DFT results

L12 AgCu3 (Pm-3m), on the lattice of PdCu3 / LDA (remark: without LO-TO splitting) / highest-frequency Γ mode without LO–TO splitting 266 cm-1
HfZrTiS6 (P3m1), -0.75% uniaxial strain along [11-20] / rVV10 (remark: without LO-TO splitting) / highest-frequency Γ mode without LO–TO splitting 348 cm-1
alpha-Ti (P63/mmc), +4.5% shear strain between [11-20] and [1-100] / LDA (remark: without LO-TO splitting) / highest-frequency Γ mode without LO–TO splitting 207 cm-1
Ba₃Eu₃Ca₂Mg₄ (I4/mmm) / HISS (remark: not the ground state) / mean atomic volume 43.6 Å³ per atom
Ti4Ta4SiGe3 (Amm2) / LDA (remark: doubtful: it includes the strain energy of another functional's geometry) / heat of formation -0.53 eV per atom
Mo₄RhPt₃ (Amm2) / PET-OMat-S (machine-learned potential) / shear modulus (VRH average) 131.2 GPa / Young's modulus (Voigt–Reuss–Hill average) 337.0 GPa / Poisson's ratio from the Hill-averaged bulk and shear moduli 0.284 / longitudinal wave speed cL in a polycrystal 5.452 km s⁻¹ / S-wave velocity of the polycrystalline material 2.993 km s⁻¹ / ΘD (elastic) 401.1 K
InAlPAs (Pmm2) / GGA-PBEsol (remark: without LO-TO splitting) / highest-frequency Γ mode without LO–TO splitting 399 cm-1
Sr4ZnCdBi4 (Cm) / HSE06 / theoretical bandgap 0.41 eV